Calculated properties

| Compound | Space group | Functional | Remark | Energy of mixing from BiInS3 and BiInTe3 in the R3m structure [meV/atom] |
|---|---|---|---|---|
| Bi2In2Te3S3 | Pm | SevenNet-l3i5+D3(BJ) (machine-learned potential) | doubtful | 26.65 |
| InBiTeS₂ | Pm, monoclinic | SCAN+rVV10 | - | 39.28 |